DFT results

[HSE06 on r2SCAN geometries] low-density amorphous structure of InGaZnO4 at 4.75 grams per cubic centimetre, O atom (of a hydroxyl; neighbours Ga at 1.97 Å (which has 4 O), In at 2.24 Å (5 O), Zn at 2.31 Å (5 O); H at 0.966 Å; 0.97 Å from the defect) at interstitial H (charge +1; as a hydroxyl; nearest metals Ga at 2.4 Å, In at 2.6 Å, Zn at 2.8 Å, Ga at 3.2 Å and Zn at 3.3 Å) (remark: such values missed their lab check; a learned potential made the glass): ¹⁷O quadrupole coupling C_Q (eQV_zz/h) = -7.10 MHz, quadrupolar asymmetry = 0.63